Calculated properties

formula & symmetry & system & lab value & theory & result \\
\hline
Cu2BF7 & P-1, No. 2 & - & - & r²SCAN+U+rVV10 & bulk modulus B0 37 GPa \\
Gd2CdO4 & Fd-3m & - & - & r²SCAN & site magnetic moment (max.) 6.85 Bohr magnetons; μ_0M_s 0.00 T; E(lowest non-FM order) − E(FM) -4 meV per magnetic atom \\
In11AuRb8 & R-3c, No. 167 & - & - & r²SCAN & bulk modulus B0 13 GPa \\
InRaO3 & Pm-3m, No. 221 & - & - & r²SCAN & mass per unit volume 8.25 g/cm³; decomposition energy (negative if stable) 119 meV/atom; cohesive energy 4.43 eV per atom; density of states at the Fermi energy 0.71 per eV per atom \\
Zr6N5 & C2/m, No. 12 & - & - & r²SCAN & relative width of the superconducting gap distribution on the Fermi surface (r2SCAN functional) 69 %; coherence length ξ of the defect-free superconductor 74 nm; intrinsic London penetration depth calculated with r²SCAN 60 nm; λ⟨ω²⟩ (r2SCAN) 914 meV²; logarithmic moment ω_log of the Eliashberg spectral function at the r2SCAN level 28.7 meV \\
Be7C2N2 & P-4m2, No. 115 & - & - & r²SCAN with the gap of HSE06, with independent particles & largest principal refractive index in the long-wavelength limit 2.29; single-oscillator energy E0 9.5 eV \\
monoclinic sodium metathioantimonite & - & - & - & r²SCAN+rVV10 & heat of formation -0.81 eV per atom \\
MoWO6 & C2, No. 5 & - & - & r²SCAN+U & heat of formation -2.03 eV per atom \\
stannite Cu2CdSiTe4 & I-42m & - & - & Boltzmann equation in r²SCAN+rVV10 & off-diagonal share of the lattice thermal conductivity at room temperature from r2SCAN Boltzmann transport 1.94 %; κL,max/κL,min at room temperature (r2SCAN, BTE) 1.28; lowest directional κL at room temperature (r2SCAN, phonon BTE) 4.25 W/(m K); average frequency-normalised phonon linewidth at room temperature (Boltzmann transport, r2SCAN) 1.57 %; average κ_lat (r2SCAN+vdW, 300 K) 5 W/(m K) \\
CuPS & P31, No. 144 & carriers: electrons & - & HSE06 with spin-orbit coupling where it matters, at 300 K & HSE06 electron DOS mass 1.30 mₑ \\
molybdic anhydride (MoO3) & P63/m, No. 176 & - & - & r²SCAN & bulk modulus B0 41 GPa \\
GeOsS & Pmn21, No. 31 & - & - & r²SCAN+rVV10 & rigidity modulus 128 GPa; Young's modulus E 309 GPa \\
copper antimony ditelluride (CuSbTe2) & Pnma, No. 62 & temperature: 300 & CuSbTe2 (phase not stated): thermal conductivity = 1.34 W/(m K) & r²SCAN+rVV10 & largest principal value of the r2SCAN BTE lattice thermal conductivity tensor at room temperature 2.07 W/(m K); mean κ_lat at room temperature with no phonon–isotope scattering (r2SCAN phonon BTE) 1.44 W/(m K); four-phonon contribution to the total scattering rate of heat-carrying phonons at room temperature (BTE, r2SCAN) 14.2 %; mean free path above which phonons carry half of the heat at room temperature (Boltzmann transport, r²SCAN) 31.4 nm; phonon thermal conductivity along b at room temperature from r²SCAN Boltzmann transport calculations 2.07 W/(m K); r2SCAN BTE lattice thermal conductivity along c at room temperature 0.81 W/(m K) \\
anatase titanium(IV) oxide & - & - & - & an optimally tuned hybrid (PBE-based) & calculated band gap indirectness (E_dir − Eg) from the optimally tuned hybrid 0.34 eV; tuned fraction of short-range exact exchange 20.6 %; spread Ω of the Wannier function used in the optimal tuning 1.12 Å² \\
indium mononitride (InN) & P42/mnm, No. 136 & - & InN (P63mc): cohesive energy = 3.86 eV per atom (heats of formation); InN (wurtzite, P63mc): density = 6.78 g/cm³ & r²SCAN & mass per unit volume 6.55 g/cm³; decomposition energy (negative if stable) 47 meV/atom; cohesive energy 3.64 eV per atom \\
AlGeF5 & P212121, No. 19 & (100) face & - & r²SCAN & ionization potential (IP) 7.49 eV \\